Calculated properties

1. Pb2(CO3)F2 (space group Pbcn): DFT (r2SCAN) hole effective mass along b 1.6 m₀, hole eff. mass (a direction) 2.2 m₀, hole effective mass along the c axis 3.8 m₀
2. FeF3 (space group R-3): r2SCAN+U+rVV10 m* of holes parallel to the (001) plane 17 m₀, hole effective mass along the c axis 17 m₀
3. monoclinic C6H4N2S4 (space group P2_1/c, #14): r2SCAN+rVV10 hole effective mass at 3 degrees from the direction perpendicular to the bc plane 1.6 m₀, hole effective mass along b 14 m₀, hole eff. mass (3° from c) 15 m₀
4. monoclinic K2CeAlSi4O12 (space group C2/c, #15): r2SCAN+U hole effective mass along b 33 m₀
5. BaTiV2O8 (space group P-3m1): DFT (r2SCAN) m* of holes parallel to the (001) plane 1.5 m₀
6. orthorhombic Cs2AgAlSb2 (space group Ibam, #72): r2SCAN+rVV10 hole effective mass along the c axis 0.29 m₀, hole eff. mass (a direction) 0.41 m₀, hole effective mass along b 4.6 m₀
7. monoclinic Ra2LaTaO6 (space group C2/m, #12): DFT (r2SCAN) hole effective mass at 7 degrees from the direction perpendicular to the bc plane 2.7 m₀, hole eff. mass (7° from c) 3.5 m₀, hole effective mass along b 4.1 m₀
8. KNa2In3Cl6 (space group C2/m): r2SCAN+rVV10 hole eff. mass (16° from c) 4.4 m₀, hole effective mass along b 8.6 m₀, hole effective mass at 16 degrees from the direction perpendicular to the bc plane 9.6 m₀